Simulation summary

A neutral missing sulfur atom (site 1 of 5) in trigonal TaZr2Hf2S10 in P-3m1, trigonal (45-atom cell) was studied in optB88-vdW, where its average DOS within approximately ±0.4 eV of the Fermi level equals 0.341 states/eV per atom. Within HSEsol, nitrogen incorporated on the phosphorus sublattice in rock-salt InP in Fm-3m, cubic (1 in 16) is found to have an average DOS within approximately ±0.4 eV of the Fermi level of 0.297 states/eV per atom. Within r2SCAN+rVV10, neutral antisite manganese on the magnesium sublattice (next to 10 Mg and 2 Mn) in hexagonal BiMnMg14 in P-6m2, hexagonal (32-atom cell) is found to have an average DOS within approximately ±0.4 eV of the Fermi level of 0.442 states/eV per atom, a spin polarization around the Fermi energy of -17.07 % and a largest local magnetic moment (spin contribution) of 4.365 Bohr magnetons. Rhodium incorporated on the cobalt sublattice in tetragonal CoCaSi in P4/nmm, tetragonal (1 in 8) was studied in r2SCAN, where its average DOS within approximately ±0.4 eV of the Fermi level equals 0.530 states/eV per atom. Gold incorporated on the aluminum sublattice (site 1 of 2) in D022 Al3Ta (1 in 27) was studied in r2SCAN+SOC, where its average DOS within approximately ±0.4 eV of the Fermi level equals 0.229 states/eV per atom. Within HSE06, rhombohedral Al2Cu3Te6 in R3, rhombohedral is found to have an average DOS within approximately ±0.4 eV of the Fermi level of 0.399 states/eV per atom. Neutral antisite titanium on the hafnium sublattice (site 3 of 3) in trigonal W3Ti2Hf3C4 in P3m1, trigonal (48-atom cell) was studied in PBEsol, where its average DOS within approximately ±0.4 eV of the Fermi level equals 0.747 states/eV per atom. Y2Pd6PS7 in I222 (middle pair) was studied in optB88-vdW, where its average DOS within approximately ±0.4 eV of the Fermi level equals 0.248 states/eV per atom. Within LDA, AgCuAl3 in I4mm (remark: doubtful) is found to have an average DOS within approximately ±0.4 eV of the Fermi level of 0.336 states/eV per atom. Within r2SCAN, ruthenium incorporated on the iridium sublattice (site 2 of 2) in orthorhombic Ir4MnV3 in Cmmm, orthorhombic (1 in 16) (remark: doubtful) is found to have an average DOS within approximately ±0.4 eV of the Fermi level of 0.712 states/eV per atom, a spin polarization around the Fermi energy of -23.91 %, a cell spin magnetic moment of 2.188 Bohr magnetons and a largest local magnetic moment (spin contribution) of 3.314 Bohr magnetons. Within r2SCAN-L, a neutral hydrogen interstitial in hexagonal Rh6CaAs4 in P-6m2, hexagonal (33-atom cell) is found to have an average DOS within approximately ±0.4 eV of the Fermi level of 0.467 states/eV per atom. Within HSE06, nickel incorporated on the silicon sublattice (next to 6 Hf and 2 Si) in monoclinic HfSi2 in C2/c, monoclinic (1 in 20) is found to have an average DOS within approximately ±0.4 eV of the Fermi level of 0.195 states/eV per atom. A neutral oxygen interstitial in orthorhombic Al6Ni5Pt in Pmmm, orthorhombic (24-atom cell) was studied in r2SCAN, where its average DOS within approximately ±0.4 eV of the Fermi level equals 0.357 states/eV per atom. Neutral antisite nickel on the platinum sublattice in orthorhombic Ni3Pt in Cmmm, orthorhombic (32-atom cell) was studied in r2SCAN, where its average DOS within approximately ±0.4 eV of the Fermi level equals 1.090 states/eV per atom, its spin polarization around the Fermi energy equals -72.69 %, its cell spin magnetic moment equals 22.53 Bohr magnetons and its largest local magnetic moment (spin contribution) equals 0.874 Bohr magnetons. Within r2SCAN, neutral antisite rhodium on the aluminum sublattice (site 5 of 6) in trigonal Al6RhIr3 in P3m1, trigonal (30-atom cell) is found to have an average DOS within approximately ±0.4 eV of the Fermi level of 0.462 states/eV per atom. Within r2SCAN, rhombohedral VTi2WC4 in R-3m, rhombohedral is found to have an average DOS within approximately ±0.4 eV of the Fermi level of 0.358 states/eV per atom.